r²SCAN predicts that PtGe on CdZnTe2(001) has an interface energy per unit area of 0.83 J/m^2.
r²SCAN predicts that Ca2In on α-Ga2O3(11-20) has an interface energy per unit area of -4.48 J/m^2.